DFT results

r²SCAN run on a-In–Ga–Zn–O with cation ratio In:Ga:Zn = 1:3:2, Zn atom (bonded to 4 O; 3.90 Å from the defect) at interstitial H (charge +1; as a hydroxyl; nearest metals Ga at 2.3 Å, Ga at 2.4 Å, Zn at 2.5 Å, Zn at 2.9 Å and Ga at 3.1 Å) (remark: not checked against measurements; a learned potential made the glass; includes a lasting rearrangement of the glass; without the cell's charged background, about 0.2 eV higher per unit of positive charge; with the core hole its sign may differ) finished: initial-state Zn 1s core-level shift (CLS) from the mean Zn binding energy in the defect-free film = -0.12 eV, change in the atom's initial-state Zn 1s binding energy on introducing the defect = 0.01 eV
rev-vdW-DF2 run on reaction Cu(hfac)(vtms)* → Cu(vtms)* + hfac* on Al-terminated θ-CuAl2(001) precovered with 1.6 hfac per nm², 1.83 nm² cell, hfac: hexafluoroacetylacetonate, vtms: vinyltrimethylsilane, SiC5H12 (remark: the layer rearranges into a higher form than its reference, and a lower one may exist) finished: d(Cu–O) at the transition state for the bond being cleaved = 2.44 angstrom, absolute value of the transition-state imaginary frequency, frozen slab = 46 cm^-1, net Bader charge of the adsorbate at the transition state = -2.29 e, E_ZPE(TS) − E_ZPE(IS) = -0.02 eV
GGA-PBEsol run on vacancy-compensated K-doped ZrO2 in the antipolar Pbca structure, 6.25% K on cation sites, 4.69% V_O on O sites, fully relaxed, single Zr30K2O61 SQS (remark: not checked against measurements) finished: calculated energy band gap (counting any defect levels) = 3.64 eV
r²SCAN run on a-In–Ga–Zn–O with cation ratio In:Ga:Zn = 2:1:3, O atom (bonded to 2 In and 1 Zn at 1.88 to 2.09 Å), quenched, defect-free, sample ID 4 (remark: such values missed their lab check; a learned potential made the glass) finished: nuclear quadrupole coupling constant C_Q of ¹⁷O = 5.37 MHz, EFG tensor asymmetry = 0.53